First-principles data

- homobilayer of antiparallel GaSe-type AlS in the AbbA CbbC configuration, atomic planes listed from the bottom, A/B/C for anions and a/b/c for cations: optB86b-vdW (remark: not checked against measurements) theoretical band gap 1.9 eV